Simulation summary

At the PET-OMat, anharmonic (SCPH), on a structure that the potential relaxed and DFT didn't level, K2PtTe2 (#71) (temperature: 600) shows a lowest static mode wavenumber in the superlattice at 600 K from SCPH using a machine-learned force field of 8 cm^-1, a lowest static phonon frequency among unit-cell-doubling modes at 600 K from SCPH using a machine-learning interatomic potential of 12 cm^-1, a static SCPH frequency of the lowest zone-center optical mode at 600 K using an MLIP of 46 cm^-1, an anharmonicity metric σA (MLFF-based SCPH, T = 600 K) of 0.34, a MLIP-based SCPH volume V at T = 600 K of 35.32 Å^3/atom and a MLIP-based SCPH lattice vibrational free energy at 600 K of -243.8 meV/atom.

At the PET-OMAD, anharmonic (SCPH), on a structure that the potential relaxed and DFT didn't level, diindium tritelluride (#9) (temperature: 600) shows a lowest static mode wavenumber in the superlattice at 600 K from SCPH using a machine-learned force field of 20 cm^-1, a lowest static phonon frequency among unit-cell-doubling modes at 600 K from SCPH using a machine-learning interatomic potential of 21 cm^-1, a static SCPH frequency of the lowest zone-center optical mode at 600 K using an MLIP of 29 cm^-1, a static SCPH frequency of the lowest zone-center optical mode (when polar) at 600 K using an MLIP of 29 cm^-1, an anharmonicity metric σA (MLFF-based SCPH, T = 600 K) of 0.35 and a MLIP-based SCPH volume V at T = 600 K of 35.42 Å^3/atom.

At the PET-OMat, anharmonic (SCPH), on a structure that the potential relaxed and DFT didn't level, KBa3SnBi (#160) (temperature: 600) shows a lowest static mode wavenumber in the superlattice at 600 K from SCPH using a machine-learned force field of 22 cm^-1, a lowest static phonon frequency among unit-cell-doubling modes at 600 K from SCPH using a machine-learning interatomic potential of 22 cm^-1, a static SCPH frequency of the lowest zone-center optical mode at 600 K using an MLIP of 35 cm^-1, a static SCPH frequency of the lowest zone-center optical mode (when polar) at 600 K using an MLIP of 35 cm^-1, a degree of anharmonicity at 600 K with zero-point vibrations included (SCPH, ML potential) of 0.39 and a MLIP-based SCPH volume V at T = 600 K of 52.35 Å^3/atom.